Simulation summary

We ran DFT-PBEsol on a neutral Si vacancy (site 1 of 12) in SnSi6 (Cm) (42-atom cell, Sn-rich) (remark: doubtful: a label or description may not fit the structure that was computed) and found that its formation energy is 0.87 eV.

We ran r²SCAN+rVV10 on a neutral W vacancy (V_W) (site 2 of 2) in Ta₄W₃Ru (Pmmm) (32 atoms per supercell, pure elements as reference) and found that its formation energy is 3.17 eV.

When a neutral Fe vacancy in FeCoSi (P-62m) (27-atom cell, from the pure elements) is calculated with PET-OMat-S (machine-learned potential), the formation energy is 1.44 eV.

When a neutral Ag antisite on the Sn site (Ag_Sn) in Ag₂SnSb (P2₁/m) (32 atoms per supercell, pure elements as reference) is calculated with DFT-HSE06 (remark: doubtful: it includes the strain energy of another functional's geometry), the formation energy is 0.14 eV.